DFT results

At the HSE06 level, a Si dangling bond (backed by three Si, a centre of the Pb family) near the interface of SiO2 on Si0.75Ge0.25(110) strained to Si (0.9 Å into the Si0.75Ge0.25 from interface 1, total charge -1, reaction: Si-H + H in a bond of the channel → bare Si + H2) (remark: one path at one site in one model; the bonds that change differ from those named; this method missed its lab check) shows an energy of the initial state relative to the neutral dangling bond alone, H2 in the gas and an electron at the conduction edge of Si0.75Ge0.25 of -0.03 eV, an energy of the transition state relative to the neutral dangling bond alone, H2 in the gas and an electron at the conduction edge of Si0.75Ge0.25 of 0.73 eV and an energy of the final state relative to the neutral dangling bond alone, H2 in the gas and an electron at the conduction edge of Si0.75Ge0.25 of -0.17 eV.